first intermediate of F⁻ attack on the Si-Ge bond of the SiGe cluster model Si(GeH$_3$)(OH)$_2$-GeH$_3$ in aqueous solution, no further explicit waters, etchant at 1 mol/L, associative path; at this point: adduct; B3LYP-D4/C-PCM; Si–Ge_LG distance (LG: leaving group): 2.424 angstrom; silicon–fluorine distance in the new bond: 1.771 angstrom; angle θ between the newly formed bond and the bond to the leaving group (LG): 86 deg
first transition state in the aqueous cleavage of the Si-Ge bond of SiH-Ge at a corner of a ten-atom cage cut from silicon and capped with H, as on a (111) face, with Si elsewhere (a cluster model of SiGe) by water, 3 further explicit waters, in pure water, associative path; at this point: Si-O forms and 2 H transfers; B3LYP-D4/C-PCM; Si–Ge_LG distance (LG: leaving group): 2.911 angstrom; imaginary frequency (absolute value): 509 cm^-1; forming Si–O bond distance: 1.795 angstrom; angle between the forming bond and the leaving-group bond: 177 deg
third intermediate in the cleavage of the Si-Ge linkage of the SiF$_3$-Ge(SiH$_3$)$_3$ SiGe cluster by F⁻ in aqueous solution, 3 further explicit waters, etchant at 1 mol/L, associative path; at this point: with the bond broken and a new group on the center; B3LYP-D4/C-PCM; Si–Ge_LG distance (LG: leaving group): 5.310 angstrom; silicon–oxygen distance in the new bond: 1.709 angstrom; angle θ between the newly formed bond and the bond to the leaving group (LG): 37 deg
first saddle point for OH⁻-driven Si-Ge bond cleavage in SiH(GeH$_3$)$_2$-GeH$_3$, a cluster model for SiGe, with the N(CH$_3$)$_4$⁺ cation, in aqueous solution, 3 further explicit waters, etchant at 1 mol/L, its parts already together, associative path; at this point: Si-O forms; B3LYP-D4/C-PCM; Si–Ge_LG distance (LG: leaving group): 2.384 angstrom; imaginary frequency (absolute value): 118 cm^-1; forming Si–O bond distance: 2.418 angstrom; angle between the forming bond and the leaving-group bond: 82 deg
first transition state in the aqueous cleavage of the Si-Ge bond of Si(GeH3)2(OH)-GeH3 (a cluster model of SiGe) by F⁻ with NH4⁺, 3 further explicit waters, etchant at 1 mol/L, its parts already together, associative path; at this point: Si-F forms; B3LYP-D4/C-PCM (remark: the vibrations don't confirm a saddle); Si–Ge_LG distance (LG: leaving group): 2.397 angstrom; forming Si–F bond distance: 2.442 angstrom; angle between the forming bond and the leaving-group bond: 82 deg